amorphous form of InGaZnO<sub>4</sub>, In atom (bonded to 5 O; 4.00 Å from the defect) at an O vacancy holding two H (charge 0; as two H on metals; the missing O was bonded to 1 In and 2 Ga; nearest metals Ga at 2.0 Å, Ga at 2.0 Å, In at 2.4 Å, Zn at 2.9 Å and Zn at 3.0 Å) by r2SCAN meta-GGA (remark: such values missed their lab check, which had only other elements; a learned potential made the glass; the sign means little, as η is near 1) → ¹¹⁵In quadrupole coupling C_Q (eQV_zz/h) -182 MHz, quadrupole asymmetry parameter η 0.95